tetragonal TiInN$_{2}$ (P4/nmm, tetragonal) (2 + 2 superlattice) was studied in r²SCAN, where its formation energy from the elements equals -0.78 eV per atom.
trigonal TaTi$_{2}$C$_{2}$N (P$\bar{3}$m1, trigonal) was studied in PET-OMat-S (machine-learned potential), where its formation energy from the elements equals -1.14 eV per atom.
HgZn2S3 (P3m1) was studied in r²SCAN+D3(BJ), where its formation energy from the elements equals -0.76 eV per atom.
Within GGA-PBEsol, cubic NaLi$_{2}$Sb (Fm$\bar{3}$m, cubic) is found to have a formation energy from the elements of -0.59 eV per atom.
Within revPBE, cubic ZnPt (Pm$\bar{3}$m, cubic) is found to have a formation energy from the elements of -0.50 eV per atom.
Within r²SCAN, Ru2RhNi (P3m1) is found to have a formation energy from the elements of 0.06 eV per atom.
Within PET-OMAD-S (machine-learned potential), tetragonal HgAlGaS$_{4}$ (I$\bar{4}$, tetragonal) is found to have a formation energy from the elements of -0.72 eV per atom.
Within DFT-LDA, tetragonal TaSiC$_{2}$ (P$\bar{4}$m2, tetragonal) (remark: doubtful: it includes the strain energy of another functional's geometry) is found to have a formation energy from the elements of 0.20 eV per atom.